First-principles data

crystal & case & method & remark & result \\
\hline
Sr-substituted Pbca Hf$_{0.75}$Zr$_{0.25}$O$_{2}$ (antipolar orthorhombic), Sr/(all cations) = 6.25%, compensating O vacancy site fraction = 3.12% & stress-free, one quasi-random Hf23Zr7Sr2O62 cell & r²SCAN+rVV10 & - & cell volume normalized per cation site 33.57 Å³ \\
ZrO$_{2}$ with the monoclinic P21/c structure, Al acceptors on 12.5% of the cation sublattice, O-site vacancies (3.12%) providing charge compensation & clamped to the polar phase's (111) plane at +2% biaxial strain, in its own lowest orientation, one quasi-random Zr28Al4O62 cell & r²SCAN+rVV10 & - & cell volume normalized per cation site 33.44 Å³; σ$_{∥}$ (mean in-plane stress, tensile positive) 1.2 GPa \\
polar orthorhombic (Pca21) HfO$_{2}$ with In on 6.25% of the cation sites and compensating vacancies on 1.56% of the O sites & (111) film at +2% biaxial strain, one quasi-random Hf30In2O63 cell, uniform polarization reversal with the polar and spacer layers swapping roles & r²SCAN+rVV10 & another path to the same state is lower & cell volume per cation at the saddle point 35.49 Å³; computed VBM–CBM gap (at the transition state) 3.92 eV \\
polar orthorhombic (Pca21) HfO$_{2}$ with La on 12.5% of the cation sites and compensating vacancies on 3.12% of the O sites & (111) film at 0% biaxial strain, one quasi-random Hf28La4O62 cell, uniform polarization reversal with oxygen crossing the cation planes, through Pbcm & r²SCAN+rVV10 & includes an atom's hop to another site & cell volume per cation at the saddle point 34.27 Å³; computed VBM–CBM gap (at the transition state) 3.56 eV \\
antipolar orthorhombic (Pbca) HfO2 with Pr on 12.5% of the cation sites and compensating vacancies on 3.12% of the O sites & stress-free, one quasi-random Hf28Pr4O62 cell & r²SCAN+rVV10 & - & cell volume normalized per cation site 34.21 Å³ \\
AlN in the wurtzite structure with 2.08% C and 2.08% O anion substitution & stress-free, Al48CN46O cell, lowest unconstrained path found for polarization reversal in 48 formula units & r²SCAN+rVV10 & - & cell volume per cation at the saddle point 21.20 Å³; axial ratio c/a of the saddle-point configuration 1.615; computed VBM–CBM gap (at the transition state) 4.27 eV \\
polar orthorhombic ZrO$_{2}$ (space group Pca2_1) with 6.25% of the cations replaced by La and 6.25% by Ta & (001) film at -2% biaxial strain, one quasi-random Zr28La2Ta2O64 cell, uniform polarization reversal with oxygen crossing the cation planes, through Pbcm & r²SCAN+rVV10 & - & cell volume per cation at the saddle point 33.36 Å³; computed VBM–CBM gap (at the transition state) 4.03 eV \\
HfO$_{2}$ in the polar orthorhombic phase (space group Pca2_1, No. 29) with uncompensated V_O on 3.12% of O sites & (111) film at +2% biaxial strain, Hf32O62 cell, lowest unconstrained path found for polarization reversal in 32 formula units & r²SCAN+rVV10 & the saddle is unconfirmed & cell volume per cation at the saddle point 33.36 Å³; computed VBM–CBM gap (at the transition state) 1.64 eV \\
polar orthorhombic (Pca21) HfO2 with Al on 12.5% of the cation sites and compensating vacancies on 3.12% of the O sites & (111) film at -2% biaxial strain, one quasi-random Hf28Al4O62 cell, lowest unconstrained path found for polarization reversal in 32 formula units & r²SCAN+rVV10 & a more distorted form of the stress-free polar phase is lower; the saddle is unconfirmed & cell volume per cation at the saddle point 32.06 Å³; computed VBM–CBM gap (at the transition state) 4.26 eV \\
layered hexagonal (held flat) GaN with Li on 12.5% of the cation sites and Si on 25% of the cation sites & stress-free, one quasi-random Ga30Si12Li6N48 cell & r²SCAN+rVV10 & - & cell volume normalized per cation site 20.78 Å³; c/a lattice parameter ratio 1.348 \\
zinc blende Al0.67Sc0.33N with Si on 8.33% of the cation sites and C on 8.33% of the anion sites & stress-free, one quasi-random Al28Sc16Si4C4N44 cell & r²SCAN+rVV10 & - & cell volume normalized per cation site 23.22 Å³ \\
B1-phase AlN with Dy occupying 25% of cation sites & stress-free, one quasi-random Al36Dy12N48 cell & r²SCAN+rVV10 & - & cell volume normalized per cation site 20.64 Å³ \\
non-polar orthorhombic Pbcn phase of HfO$_{2}$ doped with lanthanum on 6.25% of the cation sites, with compensating vacancies on 1.56% and uncompensated vacancies on 3.12% of the O sites & stress-free, one quasi-random Hf30La2O61 cell & r²SCAN+rVV10 & an electronic state is unsure & cell volume normalized per cation site 36.59 Å³ \\
antipolar Pbca HfO$_{2}$ co-doped with 6.25% La on the cation sublattice and 3.12% H on the anion sublattice & stress-free, one quasi-random Hf30La2O62H2 cell & r²SCAN+rVV10 & - & cell volume normalized per cation site 33.48 Å³ \\
layered hexagonal (held flat) GaN with Be on 4.17% of the cation sites and Sn on 4.17% of the cation sites & stress-free, one quasi-random Ga44Be2Sn2N48 cell & r²SCAN+rVV10 & - & cell volume normalized per cation site 22.32 Å³; c/a lattice parameter ratio 1.445 \\
wurtzite AlN with Be on 25% of the cation sites and Hf on 25% of the cation sites & stress-free, one quasi-random Al24Be12Hf12N48 cell, uniform polarization reversal through the layered hexagonal structure & r²SCAN+rVV10 & - & cell volume per cation at the saddle point 20.96 Å³; axial ratio c/a of the saddle-point configuration 1.313; computed VBM–CBM gap (at the transition state) 0.95 eV \\
Sr/Si co-doped rocksalt AlN with 4.17% Sr and 4.17% Si on the cation sites & stress-free, one quasi-random Al44Sr2Si2N48 cell & r²SCAN+rVV10 & - & cell volume normalized per cation site 17.15 Å³ \\
Eu:HfO$_{2}$ in the non-polar Pbcn phase, with Eu on 6.25% of cation sites and compensating V_O on 1.56% of O sites & stress-free, one quasi-random Hf30Eu2O63 cell & r²SCAN+rVV10 & - & cell volume normalized per cation site 36.38 Å³ \\
wurtzite AlN with Ca on 8.33% of the cation sites and Zr on 8.33% of the cation sites & (0001) film at -1% biaxial strain, one quasi-random Al40Ca4Zr4N48 cell, uniform polarization reversal through the layered hexagonal structure & r²SCAN+rVV10 & - & cell volume per cation at the saddle point 20.20 Å³; axial ratio c/a of the saddle-point configuration 1.458; computed VBM–CBM gap (at the transition state) 2.01 eV \\
polar orthorhombic Hf$_{0.5}$Zr$_{0.5}$O$_{2}$ (space group Pca2_1) with 3.12% of the cations replaced by Ba and 3.12% by W & stress-free, one quasi-random Hf15Zr15BaWO64 cell, lowest unconstrained path found for polarization reversal in 32 formula units & r²SCAN+rVV10 & - & cell volume per cation at the saddle point 33.99 Å³; computed VBM–CBM gap (at the transition state) 3.25 eV \\
layered hexagonal (held flat) ZnO with Li on 16.7% of the cation sites and Al on 16.7% of the cation sites & stress-free, one quasi-random Zn32Li8Al8O48 cell & r²SCAN+rVV10 & - & cell volume normalized per cation site 21.32 Å³; c/a lattice parameter ratio 1.260 \\
polar orthorhombic (Pca21) ZrO2 with Ba on 6.25% of the cation sites and Nb on 12.5% of the cation sites & stress-free, one quasi-random Zr26Nb4Ba2O64 cell, lowest unconstrained path found for polarization reversal in 32 formula units & r²SCAN+rVV10 & - & cell volume per cation at the saddle point 34.76 Å³; computed VBM–CBM gap (at the transition state) 2.99 eV \\
wurtzite GaN with Ca on 25% of the cation sites and Nb on 12.5% of the cation sites & stress-free, one quasi-random Ga30Ca12Nb6N48 cell, lowest unconstrained path found for polarization reversal in 48 formula units & r²SCAN+rVV10 & - & cell volume per cation at the saddle point 26.77 Å³; axial ratio c/a of the saddle-point configuration 1.637; computed VBM–CBM gap (at the transition state) 1.48 eV \\
polar orthorhombic (Pca21) Hf0.5Zr0.5O2 with La on 12.5% of the cation sites and W on 6.25% of the cation sites & stress-free, one quasi-random Hf13Zr13La4W2O64 cell, lowest unconstrained path found for polarization reversal in 32 formula units & r²SCAN+rVV10 & - & cell volume per cation at the saddle point 35.28 Å³; computed VBM–CBM gap (at the transition state) 2.91 eV \\
Mn-doped layered hexagonal ZnO (4.17% of cation sites, layers held flat) & stress-free, one quasi-random Zn46Mn2O48 cell & r²SCAN+rVV10 & - & cell volume normalized per cation site 22.51 Å³; c/a lattice parameter ratio 1.301; total magnetization of the cell, spin only, initialized ferromagnetically 10 μB \\
antipolar orthorhombic (Pbca) HfO2 with Sr on 3.12% of the cation sites and Ta on 6.25% of the cation sites & stress-free, one quasi-random Hf29Ta2SrO64 cell & r²SCAN+rVV10 & - & cell volume normalized per cation site 33.04 Å³ \\
antipolar Pbca phase of ZrO$_{2}$ & clamped to the polar phase's (011) plane at 0% biaxial strain, in its own lowest orientation & r²SCAN+rVV10 & - & cell volume normalized per cation site 33.73 Å³; σ$_{∥}$ (mean in-plane stress, tensile positive) 0.9 GPa \\
Sr/Si co-doped zinc-blende GaN (4.17% Sr and 4.17% Si, as fractions of cation sites) & stress-free, one quasi-random Ga44Sr2Si2N48 cell & r²SCAN+rVV10 & - & cell volume normalized per cation site 23.04 Å³ \\
polar orthorhombic HfO$_{2}$ (space group Pca2_1) with 6.25% of the cations replaced by Sr and 6.25% by Mo & stress-free, one quasi-random Hf28Sr2Mo2O64 cell & r²SCAN+rVV10 & - & cell volume normalized per cation site 33.68 Å³; mean polar displacement of the anions from their fluorite sites 0.274 Å \\
Pca21-phase HfO$_{2}$ doped with 3.12% La and 3.12% Y (cation-site basis) and containing 1.56% compensating O vacancies (O-site basis) & stress-free, one quasi-random Hf30LaYO63 cell, uniform polarization reversal through the tetragonal structure & r²SCAN+rVV10 & the tetragonal structure is distorted & cell volume per cation at the saddle point 33.81 Å³; computed VBM–CBM gap (at the transition state) 4.44 eV \\
halite-structured Al$_{0.67}$Sc$_{0.33}$N with a cation-site Hf occupancy of 4.17% and an anion-site C occupancy of 4.17% & stress-free, one quasi-random Al30Sc16Hf2C2N46 cell & r²SCAN+rVV10 & - & cell volume normalized per cation site 19.16 Å³ \\
Zn-Zr co-doped h-BN-like GaN (16.7% Zn, 16.7% Zr of cation sites), constrained to be planar & clamped to the wurtzite phase's (0001) plane at -2% biaxial strain, one quasi-random Ga32Zn8Zr8N48 cell & r²SCAN+rVV10 & - & cell volume normalized per cation site 23.35 Å³; c/a lattice parameter ratio 1.643; σ$_{∥}$ (mean in-plane stress, tensile positive) -23.5 GPa \\